Relaxed structures from a DFT study of O2 adsorbed on Ru(10-15) precovered with 2.2 tmm per nm²

They can include metastable forms and reference structures, such as a clean host or a free molecule. Learned potentials proposed many of the starting structures, and made any amorphous part.

A slab (C12H18O2Ru80), relaxed in rev-vdW-DF2 with the first 40 atoms held:
112
Lattice="12.5651 0 0 -1.1695 10.7792 0 0 0 22.5" pbc="T T F"
Ru 6.883 0.747 6
Ru 6.591 3.442 6
Ru 6.299 6.136 6
Ru 6.006 8.831 6
Ru 0.308 0.034 6.134
Ru 0.016 2.728 6.134
Ru -0.276 5.423 6.134
Ru -0.569 8.118 6.134
Ru 4.544 1.856 6.804
Ru 4.252 4.551 6.804
Ru 3.96 7.246 6.804
Ru 3.667 9.941 6.804
Ru 10.535 1.143 6.937
Ru 10.242 3.838 6.937
Ru 9.95 6.533 6.937
Ru 9.657 9.227 6.937
Ru 2.498 0.271 7.607
Ru 2.205 2.966 7.607
Ru 1.913 5.661 7.607
Ru 1.621 8.355 7.607
Ru 8.196 2.252 7.741
Ru 7.903 4.947 7.741
Ru 7.611 7.642 7.741
Ru 7.318 10.337 7.741
Ru 0.159 1.381 8.411
Ru -0.134 4.075 8.411
Ru -0.426 6.77 8.411
Ru -0.718 9.465 8.411
Ru 6.149 0.667 8.544
Ru 5.857 3.362 8.544
Ru 5.564 6.057 8.544
Ru 5.272 8.752 8.544
Ru 10.385 2.49 9.214
Ru 10.092 5.185 9.214
Ru 9.8 7.88 9.214
Ru 9.508 10.574 9.214
Ru 3.81 1.777 9.348
Ru 3.518 4.471 9.348
Ru 3.225 7.166 9.348
Ru 2.933 9.861 9.348
Ru 8.334 0.901 10.004
Ru 8.06 3.604 10.021
Ru 7.787 6.285 10.022
Ru 7.465 8.993 10.016
Ru 1.764 0.197 10.109
Ru 1.465 2.881 10.123
Ru 1.178 5.585 10.127
Ru 0.887 8.275 10.115
Ru 5.99 2.011 10.807
Ru 5.707 4.702 10.779
Ru 5.409 7.413 10.778
Ru 5.106 10.101 10.787
Ru 11.994 1.305 10.931
Ru 11.674 3.991 10.931
Ru 11.094 9.383 10.931
Ru 11.395 6.681 10.952
Ru 3.925 0.431 11.617
Ru 3.631 3.126 11.601
Ru 3.335 5.824 11.636
Ru 3.05 8.53 11.628
Ru 9.654 2.373 11.687
Ru 9.086 7.81 11.692
Ru 8.772 10.504 11.699
Ru 9.311 5.103 11.859
Ru 1.276 4.26 12.334
Ru 1.003 6.947 12.346
Ru 0.715 9.619 12.315
Ru 1.579 1.564 12.406
Ru 6.933 6.195 12.435
Ru 7.556 0.822 12.458
Ru 7.298 3.497 12.497
Ru 6.708 8.891 12.495
Ru 11.845 2.684 13.114
Ru 11.659 5.385 13.14
Ru 11.02 10.68 13.146
Ru 4.971 4.651 13.225
Ru 4.69 7.284 13.239
Ru 11.372 8.11 13.158
Ru 5.22 1.954 13.326
Ru 4.433 10.031 13.314
C 8.834 4.606 13.979
H 8.109 3.747 14.253
C 2.147 2.047 14.471
H 8.412 5.509 14.457
C 7.479 8.729 14.525
C 10.142 4.28 14.618
H 1.696 3.022 14.735
H 8.141 7.865 14.66
C 3.59 2.054 14.792
H 9.786 2.141 14.761
C 10.578 2.901 14.792
H 7.988 9.67 14.763
H 3.757 4.213 14.946
O 10.735 8.624 14.915
O 10.559 10.062 14.912
C 4.334 0.848 15.037
H 1.635 1.257 15.043
C 4.375 3.274 14.95
C 6.126 8.584 15.002
H 2.598 10.686 14.979
C 10.901 5.372 15.152
C 5.532 7.278 15.206
C 5.332 9.764 15.256
H 10.381 6.306 15.386
H 6.239 6.462 15.408
H 5.911 10.667 15.496
H 11.279 2.748 15.631
H 5.074 0.887 15.839
H 5.123 3.279 15.753
H 11.727 5.13 15.83
H 4.655 7.255 15.869
H 4.491 9.595 15.941

A slab (C12H18O2Ru80), relaxed in rev-vdW-DF2 with the first 40 atoms held:
112
Lattice="12.5651 0 0 -1.1695 10.7792 0 0 0 22.5" pbc="T T F"
Ru 6.883 0.747 6
Ru 6.591 3.442 6
Ru 6.299 6.136 6
Ru 6.006 8.831 6
Ru 0.308 0.034 6.134
Ru 0.016 2.728 6.134
Ru -0.276 5.423 6.134
Ru -0.569 8.118 6.134
Ru 4.544 1.856 6.804
Ru 4.252 4.551 6.804
Ru 3.96 7.246 6.804
Ru 3.667 9.941 6.804
Ru 10.535 1.143 6.937
Ru 10.242 3.838 6.937
Ru 9.95 6.533 6.937
Ru 9.657 9.227 6.937
Ru 2.498 0.271 7.607
Ru 2.205 2.966 7.607
Ru 1.913 5.661 7.607
Ru 1.621 8.355 7.607
Ru 8.196 2.252 7.741
Ru 7.903 4.947 7.741
Ru 7.611 7.642 7.741
Ru 7.318 10.337 7.741
Ru 0.159 1.381 8.411
Ru -0.134 4.075 8.411
Ru -0.426 6.77 8.411
Ru -0.718 9.465 8.411
Ru 6.149 0.667 8.544
Ru 5.857 3.362 8.544
Ru 5.564 6.057 8.544
Ru 5.272 8.752 8.544
Ru 10.385 2.49 9.214
Ru 10.092 5.185 9.214
Ru 9.8 7.88 9.214
Ru 9.508 10.574 9.214
Ru 3.81 1.777 9.348
Ru 3.518 4.471 9.348
Ru 3.225 7.166 9.348
Ru 2.933 9.861 9.348
Ru 8.342 0.899 10.016
Ru 8.051 3.6 10.017
Ru 7.756 6.298 10.015
Ru 7.469 8.99 10.016
Ru 1.771 0.193 10.134
Ru 1.478 2.884 10.127
Ru 1.191 5.585 10.132
Ru 0.888 8.277 10.123
Ru 5.995 2.015 10.765
Ru 5.707 4.71 10.768
Ru 5.415 7.404 10.768
Ru 5.122 10.099 10.767
Ru 11.969 1.318 10.926
Ru 11.384 6.674 10.921
Ru 11.089 9.388 10.896
Ru 11.675 3.98 10.962
Ru 3.94 0.424 11.647
Ru 3.641 3.119 11.648
Ru 3.044 8.514 11.614
Ru 9.604 2.397 11.726
Ru 9.315 5.106 11.729
Ru 3.354 5.821 11.654
Ru 9.05 7.794 11.729
Ru 8.761 10.49 11.728
Ru 1.588 1.544 12.32
Ru 1.296 4.255 12.323
Ru 0.986 6.89 12.319
Ru 0.68 9.622 12.389
Ru 7.524 0.855 12.463
Ru 7.259 3.519 12.468
Ru 6.951 6.171 12.465
Ru 6.712 8.906 12.518
Ru 11.608 5.364 13.105
Ru 11.225 8.012 13.099
Ru 10.933 10.728 13.105
Ru 11.892 2.67 13.175
Ru 4.682 7.328 13.244
Ru 4.405 10.028 13.244
Ru 5.276 1.94 13.307
Ru 4.993 4.62 13.312
C 1.121 9.685 14.534
C 7.277 8.968 14.625
H 9.381 2.684 14.673
C 10.445 2.497 14.844
H 7.939 8.12 14.836
H 1.835 8.883 14.758
H 7.745 9.937 14.836
H 1.507 10.682 14.781
C 10.819 4.997 15.038
C -0.247 9.427 14.953
O 4.835 2.505 15.065
C 11.294 3.617 15.127
O 4.688 3.971 15.068
H 9.728 5.111 15.081
C -0.703 8.072 15.134
C 5.902 8.824 15.068
C 0.133 3.315 15.166
C 11.412 10.535 15.173
H 10.67 1.535 15.306
H 0.842 4.143 15.264
H 0.081 7.34 15.35
C 5.346 7.501 15.262
C 5.087 10.005 15.263
H 6.794 0.146 15.522
H 0.504 0.661 15.537
H 6.062 6.711 15.518
H 0.469 2.394 15.641
H 11.34 5.69 15.708
H 10.954 7.943 15.739
H 10.494 10.284 15.725
H 4.422 7.451 15.857
H 4.169 9.864 15.854

A slab (C12H18O2Ru80), relaxed in rev-vdW-DF2 with the first 40 atoms held:
112
Lattice="12.5651 0 0 -1.1695 10.7792 0 0 0 22.5" pbc="T T F"
Ru 6.883 0.747 6
Ru 6.591 3.442 6
Ru 6.299 6.136 6
Ru 6.006 8.831 6
Ru 0.308 0.034 6.134
Ru 0.016 2.728 6.134
Ru -0.276 5.423 6.134
Ru -0.569 8.118 6.134
Ru 4.544 1.856 6.804
Ru 4.252 4.551 6.804
Ru 3.96 7.246 6.804
Ru 3.667 9.941 6.804
Ru 10.535 1.143 6.937
Ru 10.242 3.838 6.937
Ru 9.95 6.533 6.937
Ru 9.657 9.227 6.937
Ru 2.498 0.271 7.607
Ru 2.205 2.966 7.607
Ru 1.913 5.661 7.607
Ru 1.621 8.355 7.607
Ru 8.196 2.252 7.741
Ru 7.903 4.947 7.741
Ru 7.611 7.642 7.741
Ru 7.318 10.337 7.741
Ru 0.159 1.381 8.411
Ru -0.134 4.075 8.411
Ru -0.426 6.77 8.411
Ru -0.718 9.465 8.411
Ru 6.149 0.667 8.544
Ru 5.857 3.362 8.544
Ru 5.564 6.057 8.544
Ru 5.272 8.752 8.544
Ru 10.385 2.49 9.214
Ru 10.092 5.185 9.214
Ru 9.8 7.88 9.214
Ru 9.508 10.574 9.214
Ru 3.81 1.777 9.348
Ru 3.518 4.471 9.348
Ru 3.225 7.166 9.348
Ru 2.933 9.861 9.348
Ru 8.346 0.901 10.018
Ru 8.048 3.6 10.026
Ru 7.759 6.298 10.016
Ru 7.471 8.99 10.014
Ru 1.774 0.192 10.136
Ru 1.483 2.887 10.135
Ru 1.192 5.583 10.133
Ru 0.886 8.276 10.122
Ru 5.983 2.025 10.758
Ru 5.697 4.699 10.76
Ru 5.419 7.402 10.761
Ru 5.125 10.103 10.759
Ru 11.966 1.318 10.928
Ru 11.381 6.671 10.921
Ru 11.09 9.388 10.896
Ru 11.68 3.981 10.96
Ru 3.948 0.434 11.645
Ru 3.041 8.513 11.611
Ru 9.599 2.396 11.728
Ru 3.663 3.122 11.659
Ru 9.312 5.108 11.729
Ru 3.363 5.815 11.657
Ru 9.054 7.795 11.726
Ru 8.766 10.49 11.724
Ru 1.586 1.537 12.322
Ru 1.292 4.262 12.326
Ru 0.986 6.891 12.316
Ru 0.68 9.626 12.388
Ru 7.522 0.866 12.464
Ru 7.202 3.512 12.491
Ru 6.952 6.16 12.464
Ru 6.718 8.909 12.508
Ru 11.611 5.363 13.106
Ru 11.23 8.011 13.098
Ru 10.934 10.727 13.106
Ru 11.897 2.669 13.171
Ru 4.699 7.349 13.222
Ru 4.423 10.004 13.223
Ru 5.243 1.875 13.395
Ru 4.947 4.679 13.4
C 1.123 9.721 14.534
C 7.33 8.977 14.601
H 9.416 2.7 14.711
H 7.994 8.13 14.809
H 1.852 8.933 14.759
H 7.796 9.948 14.809
H 1.492 10.725 14.781
C 10.481 2.503 14.864
O 4.787 1.805 15.037
O 4.521 4.638 15.048
C 5.957 8.83 15.044
C -0.24 9.435 14.95
C 0.182 3.31 15.142
C 11.342 3.617 15.134
C 10.871 4.999 15.058
H 9.783 5.118 15.131
C -0.671 8.071 15.123
H 0.896 4.135 15.23
C 5.402 7.51 15.232
C 5.138 10.003 15.233
C 11.396 10.522 15.177
H 10.706 1.539 15.323
H 0.13 7.352 15.328
H 6.835 0.152 15.479
H 6.113 6.714 15.475
H 0.464 0.654 15.559
H 0.529 2.388 15.605
H 11.414 5.689 15.715
H 10.996 7.921 15.737
H 10.479 10.244 15.716
H 4.474 7.447 15.819
H 4.215 9.87 15.817

A slab (C12H18O2Ru80), relaxed in rev-vdW-DF2 with the first 40 atoms held:
112
Lattice="12.5651 0 0 -1.1695 10.7792 0 0 0 22.5" pbc="T T F"
Ru 6.883 0.747 6
Ru 6.591 3.442 6
Ru 6.299 6.136 6
Ru 6.006 8.831 6
Ru 0.308 0.034 6.134
Ru 0.016 2.728 6.134
Ru -0.276 5.423 6.134
Ru -0.569 8.118 6.134
Ru 4.544 1.856 6.804
Ru 4.252 4.551 6.804
Ru 3.96 7.246 6.804
Ru 3.667 9.941 6.804
Ru 10.535 1.143 6.937
Ru 10.242 3.838 6.937
Ru 9.95 6.533 6.937
Ru 9.657 9.227 6.937
Ru 2.498 0.271 7.607
Ru 2.205 2.966 7.607
Ru 1.913 5.661 7.607
Ru 1.621 8.355 7.607
Ru 8.196 2.252 7.741
Ru 7.903 4.947 7.741
Ru 7.611 7.642 7.741
Ru 7.318 10.337 7.741
Ru 0.159 1.381 8.411
Ru -0.134 4.075 8.411
Ru -0.426 6.77 8.411
Ru -0.718 9.465 8.411
Ru 6.149 0.667 8.544
Ru 5.857 3.362 8.544
Ru 5.564 6.057 8.544
Ru 5.272 8.752 8.544
Ru 10.385 2.49 9.214
Ru 10.092 5.185 9.214
Ru 9.8 7.88 9.214
Ru 9.508 10.574 9.214
Ru 3.81 1.777 9.348
Ru 3.518 4.471 9.348
Ru 3.225 7.166 9.348
Ru 2.933 9.861 9.348
Ru 8.342 0.899 10.011
Ru 8.052 3.605 10.017
Ru 7.756 6.293 10.009
Ru 7.468 8.989 10.009
Ru 1.777 0.195 10.138
Ru 1.476 2.891 10.132
Ru 1.188 5.589 10.143
Ru 0.889 8.271 10.126
Ru 5.998 2.017 10.764
Ru 5.706 4.71 10.767
Ru 5.415 7.401 10.768
Ru 5.119 10.1 10.767
Ru 11.974 1.309 10.931
Ru 11.681 3.978 10.94
Ru 11.386 6.677 10.903
Ru 11.087 9.384 10.905
Ru 3.946 0.425 11.646
Ru 3.643 3.122 11.648
Ru 3.056 8.51 11.603
Ru 9.598 2.401 11.73
Ru 9.333 5.103 11.738
Ru 3.355 5.826 11.659
Ru 9.038 7.788 11.743
Ru 8.751 10.489 11.729
Ru 1.592 1.545 12.32
Ru 1.292 4.247 12.324
Ru 0.953 6.914 12.4
Ru 0.686 9.645 12.365
Ru 7.53 0.854 12.457
Ru 7.265 3.517 12.467
Ru 6.961 6.168 12.462
Ru 6.719 8.912 12.51
Ru 11.548 5.309 13.122
Ru 11.148 8.059 13.081
Ru 10.949 10.74 13.06
Ru 11.892 2.636 13.159
Ru 4.71 7.327 13.248
Ru 5.285 1.949 13.306
Ru 4.987 4.625 13.307
Ru 4.413 10.023 13.253
C 1.385 7.186 14.53
C 1.261 9.688 14.46
H 2.358 9.691 14.543
H 2.473 7.308 14.619
C 7.327 8.986 14.604
C 0.626 8.413 14.702
H 9.467 2.628 14.76
H 8.001 8.145 14.802
H 7.789 9.959 14.808
C 10.522 2.368 14.885
H 0.814 10.557 14.961
O 4.844 2.513 15.065
O 4.683 3.977 15.067
H 1.024 6.32 15.094
C -0.776 8.393 15.086
C 5.96 8.829 15.058
C 0.266 2.946 15.158
C 11.468 3.399 15.194
C 11.114 4.82 15.154
H 10.7 1.361 15.277
H 1.079 3.67 15.269
H 10.051 5.025 15.344
C 5.42 7.499 15.256
C 5.138 10.003 15.266
H 6.847 0.149 15.503
H 6.151 6.717 15.492
H 11.42 9.344 15.505
H 0.494 1.953 15.557
H 11.443 7.527 15.663
H 11.768 5.453 15.769
H 4.517 7.438 15.88
H 4.248 9.858 15.895

A slab (C12H18O2Ru80), relaxed in rev-vdW-DF2 with the first 40 atoms held:
112
Lattice="12.5651 0 0 -1.1695 10.7792 0 0 0 22.5" pbc="T T F"
Ru 6.883 0.747 6
Ru 6.591 3.442 6
Ru 6.299 6.136 6
Ru 6.006 8.831 6
Ru 0.308 0.034 6.134
Ru 0.016 2.728 6.134
Ru -0.276 5.423 6.134
Ru -0.569 8.118 6.134
Ru 4.544 1.856 6.804
Ru 4.252 4.551 6.804
Ru 3.96 7.246 6.804
Ru 3.667 9.941 6.804
Ru 10.535 1.143 6.937
Ru 10.242 3.838 6.937
Ru 9.95 6.533 6.937
Ru 9.657 9.227 6.937
Ru 2.498 0.271 7.607
Ru 2.205 2.966 7.607
Ru 1.913 5.661 7.607
Ru 1.621 8.355 7.607
Ru 8.196 2.252 7.741
Ru 7.903 4.947 7.741
Ru 7.611 7.642 7.741
Ru 7.318 10.337 7.741
Ru 0.159 1.381 8.411
Ru -0.134 4.075 8.411
Ru -0.426 6.77 8.411
Ru -0.718 9.465 8.411
Ru 6.149 0.667 8.544
Ru 5.857 3.362 8.544
Ru 5.564 6.057 8.544
Ru 5.272 8.752 8.544
Ru 10.385 2.49 9.214
Ru 10.092 5.185 9.214
Ru 9.8 7.88 9.214
Ru 9.508 10.574 9.214
Ru 3.81 1.777 9.348
Ru 3.518 4.471 9.348
Ru 3.225 7.166 9.348
Ru 2.933 9.861 9.348
Ru 8.335 0.901 10.01
Ru 8.056 3.606 10.027
Ru 7.785 6.282 10.046
Ru 7.474 8.986 10.017
Ru 1.779 0.197 10.128
Ru 1.481 2.892 10.127
Ru 1.19 5.584 10.136
Ru 0.882 8.277 10.12
Ru 5.133 10.113 10.726
Ru 5.983 2.009 10.77
Ru 5.689 4.705 10.757
Ru 5.41 7.396 10.785
Ru 11.976 1.311 10.949
Ru 11.673 3.991 10.95
Ru 11.094 9.381 10.944
Ru 11.38 6.682 10.973
Ru 3.047 8.523 11.614
Ru 3.96 0.435 11.659
Ru 9.643 2.37 11.673
Ru 3.675 3.121 11.66
Ru 3.351 5.806 11.656
Ru 9.044 7.809 11.717
Ru 8.757 10.496 11.704
Ru 9.29 5.069 11.87
Ru 1.567 1.523 12.335
Ru 1.273 4.256 12.342
Ru 1.012 6.909 12.339
Ru 0.714 9.647 12.32
Ru 7.493 0.791 12.48
Ru 7.234 3.507 12.504
Ru 6.906 6.216 12.472
Ru 6.655 8.938 12.452
Ru 11.892 2.656 13.112
Ru 11.078 10.768 13.122
Ru 11.67 5.351 13.155
Ru 11.296 8.084 13.178
Ru 4.415 9.999 13.249
Ru 4.702 7.368 13.308
Ru 5.274 1.852 13.423
Ru 4.946 4.66 13.379
C 8.851 4.551 13.982
H 8.059 3.75 14.255
H 8.491 5.47 14.477
H 8.725 8.788 14.479
H 9.658 1.986 14.556
C 10.136 4.103 14.592
C 10.482 2.7 14.69
C 9.664 8.268 14.697
H 2.33 7.854 14.975
O 4.949 1.883 15.089
O 4.658 4.608 15.059
H 9.525 7.27 15.108
C 3.317 7.4 15.081
C 10.758 9.087 15.146
C 11.008 5.077 15.183
C -0.537 8.422 15.235
C 10.623 10.539 15.168
C 5.705 7.589 15.294
C 4.327 9.711 15.345
H 10.772 0.11 15.366
H 3.34 6.365 15.426
H 6.605 8.202 15.398
C 4.433 8.252 15.351
H 0.344 9.042 15.423
H 11.133 2.457 15.546
H 10.562 5.986 15.582
H 3.346 10.114 15.634
H 5.777 6.571 15.684
H -0.484 7.419 15.661
H -0.013 0.295 15.754
H 11.828 4.684 15.794
H 5.145 10.249 15.837

A slab (C12H18Ru80), relaxed in rev-vdW-DF2 with the first 40 atoms held:
110
Lattice="12.5651 0 0 -1.1695 10.7792 0 0 0 22.5" pbc="T T F"
Ru 6.883 0.747 6
Ru 6.591 3.442 6
Ru 6.299 6.136 6
Ru 6.006 8.831 6
Ru 0.308 0.034 6.134
Ru 0.016 2.728 6.134
Ru -0.276 5.423 6.134
Ru -0.569 8.118 6.134
Ru 4.544 1.856 6.804
Ru 4.252 4.551 6.804
Ru 3.96 7.246 6.804
Ru 3.667 9.941 6.804
Ru 10.535 1.143 6.937
Ru 10.242 3.838 6.937
Ru 9.95 6.533 6.937
Ru 9.657 9.227 6.937
Ru 2.498 0.271 7.607
Ru 2.205 2.966 7.607
Ru 1.913 5.661 7.607
Ru 1.621 8.355 7.607
Ru 8.196 2.252 7.741
Ru 7.903 4.947 7.741
Ru 7.611 7.642 7.741
Ru 7.318 10.337 7.741
Ru 0.159 1.381 8.411
Ru -0.134 4.075 8.411
Ru -0.426 6.77 8.411
Ru -0.718 9.465 8.411
Ru 6.149 0.667 8.544
Ru 5.857 3.362 8.544
Ru 5.564 6.057 8.544
Ru 5.272 8.752 8.544
Ru 10.385 2.49 9.214
Ru 10.092 5.185 9.214
Ru 9.8 7.88 9.214
Ru 9.508 10.574 9.214
Ru 3.81 1.777 9.348
Ru 3.518 4.471 9.348
Ru 3.225 7.166 9.348
Ru 2.933 9.861 9.348
Ru 8.346 0.9 10.009
Ru 8.055 3.601 10.006
Ru 7.758 6.298 10.007
Ru 7.466 8.99 10.016
Ru 1.767 0.193 10.128
Ru 1.474 2.883 10.124
Ru 1.186 5.583 10.126
Ru 0.887 8.277 10.12
Ru 6.002 2.021 10.787
Ru 5.715 4.707 10.788
Ru 5.414 7.408 10.775
Ru 5.121 10.095 10.775
Ru 11.967 1.318 10.927
Ru 11.386 6.673 10.921
Ru 11.09 9.387 10.895
Ru 11.68 3.981 10.96
Ru 3.927 0.416 11.642
Ru 3.339 5.827 11.642
Ru 3.052 8.515 11.615
Ru 9.62 2.399 11.719
Ru 3.631 3.117 11.654
Ru 9.333 5.109 11.72
Ru 9.05 7.793 11.731
Ru 8.762 10.49 11.729
Ru 1.59 1.542 12.32
Ru 1.301 4.258 12.323
Ru 0.993 6.887 12.316
Ru 0.68 9.623 12.384
Ru 7.544 0.849 12.453
Ru 7.262 3.521 12.471
Ru 6.97 6.18 12.456
Ru 6.71 8.904 12.524
Ru 11.61 5.364 13.105
Ru 11.221 8.01 13.099
Ru 10.93 10.726 13.104
Ru 5.317 1.955 13.214
Ru 11.895 2.67 13.177
Ru 5.03 4.618 13.216
Ru 4.675 7.295 13.256
Ru 4.394 10.061 13.258
C 1.109 9.679 14.532
C 7.26 8.962 14.633
H 9.369 2.687 14.65
C 10.431 2.497 14.831
H 7.92 8.111 14.843
H 1.826 8.879 14.757
H 7.731 9.93 14.844
H 1.493 10.677 14.777
C 10.817 4.995 15.037
C -0.258 9.42 14.954
C 11.281 3.612 15.126
H 9.727 5.117 15.072
C -0.712 8.065 15.136
C 5.885 8.822 15.073
C 0.118 3.3 15.177
C 11.4 10.526 15.175
H 10.65 1.53 15.289
H 0.829 4.126 15.278
H 0.074 7.332 15.349
C 5.326 7.5 15.277
C 5.074 10.005 15.278
H 6.794 0.135 15.548
H 0.489 0.653 15.541
H 6.047 6.72 15.547
H 0.441 2.378 15.657
H 11.339 5.682 15.713
H 10.945 7.934 15.741
H 10.481 10.273 15.723
H 4.404 7.461 15.876
H 4.16 9.859 15.875
